BaZnSi [P63/mmc], (11-20) surface, 6.4 Å film / HSE06 (remark: doubtful: it includes the strain energy of another functional's geometry) / specific surface energy: 0.8 J/m2
intermetallic Pd₃Ag₇ [P1̄, #2], Pt substituting for Ag (site 3 of 4), 1 of 21 replaced / r2SCAN+SOC / D(E) averaged from about 0.4 eV below to about 0.4 eV above E_F: 0.297 states/eV per atom
copper germanide [I4/mmm, #139] / HISS / calculated energy band gap: 0.0 eV
monocalcium aluminate [P2₁/m, #11], Ti substituting for Al (site 2 of 2), 1 of 16 replaced / HISS (remark: doubtful) / calculated max. energy gap near E_F: 4.319 eV